DFT results

| Compound | Space group | Case | Method | WF [eV] |
|---|---|---|---|---|
| Nb₃WMo₆ (111) | #11 | - | r2SCAN | 3.94 |
| CoSi26C27 | F-43m | (110) surface | r2SCAN | 5.24 |
| Ti₂Ta₂C₃ (101̄7) | #166 | - | r2SCAN | 4.37 |
| Sc₂O (001) | #141 | - | r2SCAN | 3.08 |